DFT results

DFT-HSE06 run on KNd2CuS4 in Cmcm, (001) surface, ending in half a plane of KCuS over S, from the bulk band edges (remark: 4f levels left out) finished: E_vac − E_CBM = 3.67 eV
DFT-r2SCAN run on triclinic ordered AgCd0.5Zn1.5GaS4 (011) in P1, Ag termination above S, from the bulk band edges finished: E_vac − E_CBM = 4.20 eV
DFT-r2SCAN run on cubic Ca3AsN (110) in Pm-3m, half a layer of Ca termination above CaAsN, from the bulk band edges (remark: The ionisation energy lies outside the usual range, so it may be wrong) finished: E_vac − E_CBM = 0.65 eV
DFT-HSE06 run on hexagonal Y3CuSnS7 (11-20) in P6_3, half a layer of Cu2Sn2S2 termination above YS2, from the bulk band edges finished: E_vac − E_CBM = 3.92 eV
DFT-r2SCAN run on monoclinic CaP4 (001) in P2_1/c, Ca termination above P, from the bulk band edges finished: E_vac − E_CBM = 3.24 eV
DFT-HSE06 run on cubic PbTe2 (100) in Pa-3, Te termination above Pb, from the bulk band edges finished: E_vac − E_CBM = 3.63 eV
DFT-HSE06 run on monoclinic Cu2CdGeSeS3 (010) in Cm, CuS termination above CdGeSeS, from the bulk band edges finished: E_vac − E_CBM = 4.72 eV
DFT-r2SCAN run on LaAgZnAs2 in P3m1, (10-12) surface, ending in As over Ag, from the bulk band edges finished: E_vac − E_CBM = 3.42 eV